First-principles data

Formula  Space group  Theory  Direct exciton binding energy including phonon screening [eV]  Direct exciton radius including ionic screening [Å]
β-Hg3K2Ge2S8  -  Pollmann-Büttner model on r²SCAN+rVV10, with the ions' screening  0.1332  7.1
orthorhombic Sb3AsS6  #26  Pollmann-Büttner model on r²SCAN+rVV10, with the ions' screening  0.0031  40.5